First-principles data

With DFT (r2SCAN), we obtain for Ti_Si at the (211) twin boundary in C11b WSi2 (solute on the Si site 2.5 Å away from the interface plane, boundary area of 0.85 nm² per solute atom) (remark: not checked against measurements) an impurity segregation energy with respect to a substitutional lattice site in bulk WSi2 (negative if bound) of -0.68 eV.